DFT results

formula  symmetry  theory  remark  top optical phonon [cm-1]
matlockite-type SrFBr  #129  GGA-PBE  without LO-TO splitting  278